DFT results

According to HSE06, a Cd atom occupying a Ga lattice site (Cd_{Ga}) in Ga2Fe6B (P31m, No. 157) (1 out of 6) has a density of states within about 0.4 eV of the Fermi level of 0.273 states/eV per atom, a spin polarisation near the Fermi level of -30.28 %, a net spin moment of the cell of 49.33 μB and a largest spin moment on one atom of 3.103 μB.
According to MACE-MPA-0 (machine-learned potential), NiCoFeMn (I-4m2, No. 119) has an elastic constant C44 of 124.4 GPa and a Poisson's ratio (Hill average) of 0.253. In the lab, NiCoFeMn (Fm-3m) shows a Poisson's ratio of 0.22 (polycrystal).
At the PET-MAD-S 1.6 (machine-learned potential) level, ScY5SiSe3S2 (Cm, No. 8) shows a shear modulus (Hill average) of 44.25 GPa, a Young's modulus (Hill average) of 111.1 GPa, a highest zone-centre vibration of the computed cell of 352.1 cm⁻¹, a Poisson's ratio (Hill average) of 0.256, a longitudinal speed of sound in a polycrystal of 5.196 km/s and a transverse speed of sound in a polycrystal of 2.977 km/s.
At the r2SCAN level, Sn2MgCaO6 (R3, No. 146) (remark: doubtful) shows a hole mass (harmonic mean over directions) of 3.184 m_e.
According to PBEsol, Mo3Nb(1 1 0) surface (Fm-3m, No. 225) (4.5 Å thick layer) has a work function of 4.41 eV.
According to PBEsol, ordered Ba0.5Ca0.5Au (Fm-3m, No. 225) has an energy of formation of -0.64 eV per atom.
At the HSE06 level, a neutral O vacancy (V_{O}) (site 2 of 8) in SnGa2Mg3O8 (Cm, No. 8) (relative to the pure elements, supercell of 28 atoms) shows a defect formation energy of 4.83 eV.
At the HSE06 level, the (110) surface of Sc4NiCu3 (P4/mmm) (9.0 Å film) (remark: doubtful: it includes the strain energy of another functional's geometry) shows a surface energy of 1.32 J/m².
At the HSE06 level, a neutral Ru-on-Ga antisite in YRu2Ga2B (P4/mmm) (24-atom cell) shows a density of states within about 0.4 eV of the Fermi level of 0.326 states/eV per atom.
At the vdW-DF3-opt1 level, Pd3Au3In2 (Pmmm) shows a density of states within about 0.4 eV of the Fermi level of 0.330 states/eV per atom.
At the optB86b-vdW level, Al3Nb2 (C2/m, No. 12) shows a density of states within about 0.2 eV of the Fermi level of 0.489 states/eV per atom.
According to HSE06, a neutral Sc vacancy (V_{Sc}) (13-fold site) in PtSc3C (Imma, No. 74) (30-atom host supercell) (remark: doubtful: a label or description may not fit the structure that was computed) has a density of states within about 0.4 eV of the Fermi level of 0.542 states/eV per atom.
According to HISS, the (010) surface of Tl5BiTe4 (C2/m) (9.0 Å film) has a calculated band gap of 1.23 eV.
According to WC, Na substituting for Zr (next to 4 Nb, 4 Zn and 6 Zr) in Zr4NbZn3 (P4/mmm) (25% Na) has a density of states within about 0.4 eV of the Fermi level of 0.856 states/eV per atom.
At the PBEsol+U level, neutral F at an interstitial site (F_{i}) in MnMg5S6 (C2/m, No. 12) (36-atom host supercell) shows a calculated widest gap near the Fermi level of 1.634 eV and a calculated gap between filled and empty levels of 0.476 eV.
At the r2SCAN level, Ta3NbO8F4 (Pmm2) shows an energy of mixing from TaO2F and NbO2F in the Imma structure of -0.692 meV/atom.
At the PBEsol level, Sn2Al3FeY3(10-10) surface (P-62m, No. 189) (12.4 Å thick layer) shows a work function of 3.47 eV.
According to HSE06, a neutral Mn-on-Ni antisite defect (Mn_{Ni}) in Ni4FeMn5 (P4/m, No. 83) (30-atom host supercell) (remark: doubtful: the cells may differ in a second way, such as a distortion that only some of them made, so their differences needn't come from the stated change) has a density of states within about 0.4 eV of the Fermi level of 0.136 states/eV per atom and a spin polarisation near the Fermi level of 72.11 %.
At the HSE06 level, a (10-10)-oriented film of InPt2Gd (~8 Å thick, outermost Gd replaced by La) shows a calculated band gap of 0.00 eV.
At the r²SCAN+D3(BJ) level, a Bi atom occupying a Si lattice site (Bi_{Si}) (site 3 of 6) in ordered Sn0.3Ge0.1Si0.6 (Cm, No. 8) (1 out of 18) (remark: doubtful) shows a net spin moment of the cell of 0.375 μB and a largest spin moment on one atom of 0.040 μB.
At the HSE06 level, Ta2S5 (C2/c, No. 15) shows a calculated band gap of 1.02 eV.
At the PBEsol level, IrY2Si (Amm2, No. 38) shows a density of states within about 0.2 eV of the Fermi level of 0.682 states/eV per atom, a mean Fermi velocity of 3.116 10⁵ m/s, a shear modulus (Hill average) of 33.25 GPa, a Young's modulus (Hill average) of 89.95 GPa, a Poisson's ratio (Hill average) of 0.353 and a longitudinal speed of sound in a polycrystal of 4.339 km/s.
At the HSE06 level, NiPt2PdGe2(11-20) surface (P3m1, No. 156) (4.0 Å thick layer) shows a work function of 4.85 eV.
At the HISS+SOC level, InAsF6(11-20) surface (R-3, No. 148) (7.6 Å thick layer) shows an electron affinity of 3.09 eV.